DFT results

According to PET-OMat-S (machine-learned potential), Sc2LuAlO6 (space group P-6m2) (-3% uniaxial strain along [0001]) has a V/N of 12.0 Å³/atom.
At the GGA-PBEsol level, Bi3As5 (space group R3m) shows a unit-cell parameter a of 8.218 Å, a c of 10.72 Å, a ρ of 7.955 g/cm³, an average nearest-neighbor distance of 2.665 Å, a min. Bi–1NN distance of 2.799 Å and a distance from Bi to its farthest first-shell neighbor of 3.158 Å.
According to r²SCAN, a 2D sheet of WMoSe4 (keeping the WMoS4 lattice) has an EA of 3.74 eV.
According to MACE-MPA-0 (machine-learned potential), 2H-CuScO2 has an elastic stiffness constant C44 of 14.99 GPa and a polycrystalline Poisson's ratio ν (Hill average) of 0.366.
According to MACE-MPA-0 (machine-learned potential), IrMnCoSi (space group F-43m) has a wavenumber of the lowest-lying optical phonon at the Brillouin zone centre (negative if imaginary) of 170.3 1/cm.
According to GGA-PBEsol, FeCo2Pt (space group C2/m) has a D(E) averaged from about 0.2 eV below to about 0.2 eV above E_F of 1.235 states/eV per atom, a Fermi velocity averaged over the Fermi surface of 2.561 10⁵ m/s, a DOS spin polarization near E_F of -73.88 % and a largest local spin magnetic moment μ_spin of 2.703 μ_B.
At the SevenNet-l3i5 (machine-learned potential) level, Sc5InN6 (space group C2/m) (+1% biaxial strain parallel to (001)) shows a strain energy per atom of 2.651 meV/atom and a mean in-plane normal stress in the tension-positive convention of 3.521 GPa.
At the r²SCAN level, WHfS3Se (space group P3m1) shows a D(E) averaged from about 0.2 eV below to about 0.2 eV above E_F of 0.092 states/eV per atom.
At the SevenNet-l3i5+D3(BJ) (machine-learned potential) level, Y2O3 (space group P2_1/m) shows a relative energy E_rel (reference: R-3c structure) of 21.09 meV/atom.
At the r²SCAN level, a 2D sheet of ZrSSe (in-plane strain: +1.5%, biaxial) shows an average nearest-neighbor distance of 2.624 Å, a distance between the outermost atomic planes of 2.942 Å, a min. Zr–1NN distance of 2.580 Å and a distance from Zr to its farthest first-shell neighbor of 2.713 Å.
According to GGA-PBEsol, PbMnTi2O6 (space group P4/mmm) (remark: doubtful) has an electron effective mass m* of 0.63 m0.
At the PBE+D3(BJ) level, Y2Te2S (space group R-3m) shows a wavenumber of the lowest-lying optical phonon at the Brillouin zone centre (negative if imaginary) of 53.05 1/cm.
At the SevenNet-0 (machine-learned potential) level, Ni8GeSi7 (space group Cm) shows an enthalpy of formation of -0.48 eV atom⁻¹.
According to GGA-PBEsol, Ba2LaCu3O7 (space group Pmmm) (+2% [001] uniaxial strain) (remark: doubtful) has a D(E) averaged from about 0.4 eV below to about 0.4 eV above E_F of 0.334 states/eV per atom and a uniaxial stress (+ tensile, − compressive) of 2.778 GPa.
According to SevenNet-0 (machine-learned potential), Al3GaH12 (space group R-3m) has an elastic stiffness constant C44 of 17.18 GPa, a polycrystalline Poisson's ratio ν (Hill average) of 0.189, a polycrystalline P-wave velocity of 6.100 km/s, a transverse acoustic velocity v_T in polycrystalline form of 3.779 km/s and a Debye temperature from elastic constants of 545.0 K.
According to DFT-LDA, LuBiAl2O6 (space group P4/mmm) has a calculated band gap of 2.47 eV.
According to GGA-PBE, Mn3Co9Si (space group P63/mmc) has a calculated lowest unoccupied minus highest occupied band energy on the Brillouin-zone sampling grid (can exceed the band gap, 0 if smaller than 0.1 eV) of 0.00 eV.
At the GGA-PBE level, KHgSb (space group P63/mmc) (remark: doubtful: the smearing may have much effect on the result) shows a Hill-averaged shear modulus G_H of 10.72 GPa, a Young's modulus E in the Hill approximation of 27.42 GPa, an elastic stiffness constant C11 of 58.96 GPa, an elastic stiffness constant C12 of 32.25 GPa, a polycrystalline Poisson's ratio ν (Hill average) of 0.279 and a polycrystalline P-wave velocity of 2.522 km/s.
At the PET-OMat-S+D3(BJ) (machine-learned potential) level, Zr2I3Br3 (space group Pm) shows a bulk modulus B of 15 GPa.
According to MACE-MPA-0 (machine-learned potential), Sb3InO4S2 (space group Amm2) (at p = 8 GPa) has a V/N of 14.6 Å³/atom.
According to DFT-LDA, NaBiF4 (space group R-3m) has a unit-cell parameter a of 4.006 Å, a c of 18.21 Å, a ρ of 6.064 g/cm³ and an average nearest-neighbor distance of 2.308 Å.
At the PET-OMat-S (machine-learned potential) level, fluorite-type Al2Cu shows a wavenumber of the lowest-lying optical phonon at the Brillouin zone centre (negative if imaginary) of 255.7 1/cm.
At the DFT-LDA level, ZrSnSe4 (space group P2/m) (+1.5% biaxial strain parallel to (100)) (remark: doubtful: the k-mesh, or the interpolation on it, may be too coarse) shows a D(E) averaged from about 0.2 eV below to about 0.2 eV above E_F of 0.256 states/eV per atom.
According to PBE+D3(BJ), Ga4TeSe3 (space group P3m1) (-3% biaxial strain parallel to (0001)) (remark: without LO-TO splitting) has a highest optical phonon frequency at Γ of 307 1/cm.